First-principles data

Calculations on the (010) surface of Hf₃P in Cmcm, orthorhombic (10.2 Å thick) with PBEsol yield a surface energy of 2.05 J/m².